Simulation summary

Mg3MnTe4 (No. 115) was studied in Boltzmann equation in r²SCAN (remark: without scattering by spins), where its ratio of maximum to minimum directional lattice thermal conductivity at 300 K from the Boltzmann transport equation with the r2SCAN functional equals 1.02, its κ_lat along the lowest-conductivity axis (T = 300 K, BTE, r²SCAN) equals 12.02 W/m-K and its r²SCAN-calculated mean κ_ph at 300 K equals 12.2 W/m-K.
The (112) surface of ZrMo7 (P4/mmm) was studied in PBEsol, where its γ_surf equals 2.90 J m-2.